* NaAgMnH6 (F-43m): PBEsol frequency of the lowest Γ-point optical mode (negative values denote imaginary frequencies) -558.9 cm⁻¹
* NiCoFe (Amm2, #38): SevenNet-l3i5 (machine-learned potential) (remark: without LO-TO splitting) highest phonon wavenumber at q = 0 (without LO–TO splitting) 249 cm⁻¹